Simulation summary

Q: What does r²SCAN give for PtRhMo2 (Pmm2) (biaxially strained by -1.6% in the (100) plane) (remark: doubtful)?
A: The mean Fermi velocity is 4.429 10⁵ m/s.

Task: estimate the GGA-PBE result for Au3Cu (Pm-3m) (+0.5% biaxial strain in the (001) plane).
Answer: mean Fermi velocity 9.003 10⁵ m/s, energy relative to the unstrained cell 0.309 meV/atom and mean in-plane stress, positive in tension 0.574 GPa

Task: estimate the GGA-PBE result for rock-salt AgF (Fm-3m).
Answer: mean Fermi velocity 2.015 10⁵ m/s

Q: What does LDA give for IrMoSi (F-43m) (remark: doubtful)?
A: The mean Fermi velocity is 3.694 10⁵ m/s.

Q: What does vdW-DF2 give for TaScLi2 (Pmm2)?
A: The mean Fermi velocity is 2.841 10⁵ m/s.

Task: estimate the MS2 result for Ti2Se (P-3m1).
Answer: mean Fermi velocity 1.944 10⁵ m/s

Q: What does PBE+D3 give for AlInAsN (Pmm2)?
A: The mean Fermi velocity is 7.402 10⁵ m/s.

Q: What does rev-vdW-DF2 give for PbGeCTe (R3m) (remark: doubtful)?
A: The mean Fermi velocity is 12.19 10⁵ m/s.